DFT results

optB88-vdW//rev-vdW-DF2 run on the reaction MoOI3* → MoOI2* + I* on Mo(110) (remark: the same calculation in rev-vdW-DF2 missed its lab check; the barrier may be too low, as DFT didn't follow the whole path) finished: energy barrier for the surface reaction from the adsorbed initial state = 0.19 eV
rev-vdW-DF2 run on reaction Ru(chd)* → Ru* + chd* on Ru(10-11), chd: 1,3-cyclohexadiene (remark: this method missed its lab check; DFT didn't follow the whole path) finished: energy barrier for the surface reaction from the adsorbed initial state = 1.23 eV
rev-vdW-DF2 run on surface reaction *HCl → *Cl + *H on the Ir(111) surface already carrying 6.8 chlorine atoms per nm², A = 1.03 nm² (remark: this method missed its lab check on clean surfaces' barriers; an adsorbed state may be short-lived) finished: energy barrier for the surface reaction from the adsorbed initial state = 0.06 eV
r²SCAN+rVV10//rev-vdW-DF2 run on loss of a C atom from CCO* to the Rh(211) surface, leaving CO* + C* (remark: the same calculation in rev-vdW-DF2 missed its lab check; the slab's lower magnetic state isn't used) finished: energy barrier for the surface reaction from the adsorbed initial state = 0.47 eV
RPBE//rev-vdW-DF2 run on the reaction SiN(C(CH3)(NCH3))(CH3)* → Me-amd* + Si* on Si-terminated MnP-type RhSi(011) (axes b < a < c), Me-amd: N,N'-dimethylacetamidinate finished: energy barrier for the surface reaction from the adsorbed initial state = 1.05 eV
RPBE//rev-vdW-DF2 run on *SiHBr2 → *SiBr2 + *H on t-MoSi2(112) (tetragonal phase, Si-terminated) finished: energy barrier for the surface reaction from the adsorbed initial state = 0.61 eV
RPBE//rev-vdW-DF2 run on SiH2I_ad → SiHI_ad + H_ad on TiSi2(021) (C49 phase, Si termination, axes b > c > a) finished: energy barrier for the surface reaction from the adsorbed initial state = 0.62 eV
r²SCAN+rVV10//rev-vdW-DF2 run on reaction CpH* → (Cp)* + H* on Al/Ni-terminated NiAl(110) precovered with 6.4 Al(CH3) per nm², A = 0.94 nm² (remark: the same calculation in rev-vdW-DF2 missed its lab check on clean surfaces' barriers; the layer rearranges into a higher form than its reference, and a lower one may exist) finished: energy barrier for the surface reaction from the adsorbed initial state = 2.30 eV, reverse reaction barrier with respect to separately adsorbed products = 1.15 eV, apparent activation energy relative to the gas-phase reactant = 2.02 eV